Computed values

Crystal & Space group & Case & Functional & Remark & Result \\
\hline
C$_{14}$H$_{12}$N$_{2}$O$_{4}$ & P$\bar{1}$ & at 1.5 GPa & r2SCAN+D3(BJ) & without LO-TO splitting & highest optical phonon frequency at Γ 3251 cm-1 \\
C2H4N2S2 & P21/c & - & MN12-SX & - & computed band-gap energy 3.21 eV \\
Ag$_{2}$HgSnSTe$_{3}$ & Cm & +0.8% biaxial strain in the (010) plane & HSE06 hybrid DFT & - & computed band-gap energy 0.46 eV \\
TiSiSe & P4/nmm & - & PET-OMAD-S (machine-learned potential) & - & atomic volume 15.7 A^3/atom \\
Pd$_{6}$Se (palladium selenide) & R$\bar{3}$m & - & GFN1-xTB (tight binding) & without LO-TO splitting & highest optical phonon frequency at Γ 184 cm-1 \\
UCo$_{5}$Si$_{3}$ (uranium cobalt silicide) & P4/mmm & +1.5% biaxial strain in the (001) plane & r2SCAN-L & - & net magnetization 0.76 μB/atom \\
CaTl$_{2}$I$_{4}$ (calcium thallium iodide) & C2/m & - & DFT-LDA & - & direction-averaged hole mass m$_{h}$ (harmonic mean) 0.868 m_0; polycrystalline shear modulus in the Voigt-Reuss-Hill approximation 8.79 GPa; Young's modulus (Voigt–Reuss–Hill average) 22.42 GPa; ν (Hill average) 0.275; longitudinal wave velocity of the polycrystalline aggregate 2.150 km/s \\
Zn$_{2}$Hg$_{2}$SSe$_{2}$Te & Amm2 & - & HSE06 hybrid DFT & - & atomic volume 26.7 A^3/atom \\
LaGd$_{2}$SnO (lanthanum gadolinium tin oxide) & P4/mmm & - & HSE06 hybrid DFT & not the ground state & computed band-gap energy 0.00 eV \\
InGa2 & I4/mmm & +3% biaxial strain in the (001) plane, other dimensions held & HSE12s & - & near-Fermi-level density of states (DOS, window half-width ≈ 0.2 eV) 0.395 states/eV per atom; Fermi velocity averaged over the Fermi surface 14.03 10⁵ m/s \\
TiRuNi$_{3}$Al$_{3}$ intermetallic & Amm2 & +1.6% uniaxial strain along [100] & DFT (PBEsol) & - & near-Fermi-level density of states (DOS, window half-width ≈ 0.2 eV) 0.611 states/eV per atom; energy relative to the unstrained structure 2.193 meV/atom; uniaxial tensile stress (negative in compression) 3.862 GPa \\
Y$_{2}$Co$_{4}$Si$_{3}$P & P4mm & no spin & DFT (PBEsol) & - & atomic volume 13.9 A^3/atom \\